Simulation summary

| compound | space group | functional | energy of mixing from TiSnTe4 and ZrSnTe4 in the Cmc21 structure [meV/atom] |
|---|---|---|---|
| monoclinic ZrTiSn2Te8 | Cm | r2SCAN+rVV10 | 1.705 |